Computed values

We ran PET-OMat-S (machine-learned potential) on BaPdGe (space group P213) (remark: without LO-TO splitting) and found that its highest Γ-point phonon frequency is 216 cm^-1.
When a Bi_Te center in AuSbTe2 (space group Cmmm) (1/16 substitution) is calculated with SG4, the density of states within about 0.4 eV of the Fermi energy is 0.487 states/eV per atom.
When Zn3Al3Ga2 (space group R-3m) is calculated with HISS (remark: doubtful: it relaxed to a cell whose proportions differ from the given one's by over 8%), the C33 is 122.5 GPa, the C44 is 48.93 GPa, the E_mix (ref. Zn3Ga5 and Zn3Al5, both R-3m) is 2.552 meV/atom, the ν_VRH is 0.261, the speed of sound (longitudinal, polycrystalline) is 5.021 km/s and the aggregate shear-wave velocity V_S is 2.854 km/s.
We ran PET-MAD-S 1.6 (machine-learned potential) on a Ge_P center in Ag2CuPS4 (space group I-4) (1/4 substitution) and found that its substitution energy is -0.20 eV.
We ran DFT (PBEsol) on a Pb_Sc center (site 2 of 2) in YScO3 (yttrium scandate) (space group R3) (1/8 substitution) and found that its substitution energy is 7.05 eV.
When a Cs_Rb center in RbK4CuO2Se (space group P4/mmm) (1/4 substitution) is calculated with DD-r2SCANH, the calculated occupied-unoccupied gap is 3.923 eV.
We ran HSE06 hybrid DFT on a (11-20)-oriented Sc3HfSn2C2 surface (space group P3m1) (film thickness 8.3 Å) and found that its workfunction is 3.27 eV.
We ran rev-vdW-DF2 on HfTi2SnS8 (space group P2/m) and found that its density of states within about 0.4 eV of the Fermi energy is 0.172 states/eV per atom.